DFT (r2SCAN) run on Ga₄Si [P2/c] finished: enthalpy of formation = 0.02 eV atom⁻¹